Calculated properties

Formula  Space group  System  Theory  Remark  Ionization potential (IP) [eV]
monoclinic Cu₂CdGeS₃Se(010) slab  Cm, monoclinic  7.8 Å thick film  HSE06  -  6.41
monoclinic SbSeCl  P2₁/m, monoclinic  sheet, 1 ML  HSE12s  -  6.64
monoclinic Pb₃CdSeTe₃(010) slab  Cm, monoclinic  11.0 Å thick film  PBEsol  -  4.52
AuCuF6  P21/c  (010) surface, 5.5 Å film  r2SCAN  -  9.04
monoclinic HBiSe₂O₆  Cc, monoclinic  sheet, 3-layer  HSEsol+SOC  doubtful  6.51
Rh2O3(II)-type gallium sesquioxide(010) slab  -  10.0 Å thick film  r²SCAN+D3(BJ)-ATM  -  6.94
WSSe  Pnma  sheet, 3 layers  HISS  -  5.55
tetragonal CaAl₂Se₄(100) slab  I422, tetragonal  14.9 Å thick film  r2SCAN  -  6.45
tetragonal Cs₂PtH₄(100) slab  P4₂/mnm, tetragonal  6.1 Å thick film  HSE06  -  4.81
orthorhombic InAlPAs(100) slab  Pmn2₁, orthorhombic  4.1 Å thick film  r²SCAN+rVV10  -  5.84
orthorhombic SrAu₂SiSe₄(010) slab  I222, orthorhombic  7.7 Å thick film  PBEsol  -  5.34
cubic SrCaSn(110) slab  F4̄3m, cubic  8.2 Å thick film  SCAN  -  3.35
orthorhombic TlFeBr₃(010) slab  Pnma, orthorhombic  3.8 Å thick film  HSE06  -  6.15
trigonal EuCd₂Sb₂(0001) slab  P3̄m1, trigonal  22.3 Å thick film  HSE06  -  4.11
rhombohedral In₂Ga₂BAs₅(112̄0) slab  R3m, rhombohedral  6.0 Å thick film  r2SCAN  -  4.79
BiGaO3  P21/c  (001) surface, 15.1 Å film  PBEsol  -  5.77
RhSbS3  P21/m  sheet, 3 layers  mTASK  -  4.76
tetragonal Pb₄SnS₅(110) slab  I4/m, tetragonal  6.6 Å thick film  r2SCAN  -  4.22
trigonal SrMn₂F₆(101̄1) slab  P3̄1m, trigonal  10.5 Å thick film  HISS  -  7.29
ThIrBi  F-43m  (110) surface, 7.2 Å film  r²SCAN+SOC  -  3.60
LiVSi₂O₆ pyroxene(110) slab  -  12.5 Å thick film  rVV10  -  4.44
orthorhombic RbKC₂(010) slab  Pnma, orthorhombic  8.6 Å thick film  LDA  -  3.85
BaCa3Ge2  Pmc21  (110) surface, 13.0 Å film  rev-vdW-DF2  -  2.63
monoclinic InAlCl₆  C2, monoclinic  sheet, 4-layer  PBEsol+D3  -  7.67